WSiC2 in P63mc, hexagonal, under 5 GPa | DFT-PBE | near-Fermi-level density of states (DOS, window half-width ≈ 0.2 eV) 0.455 states/eV per atom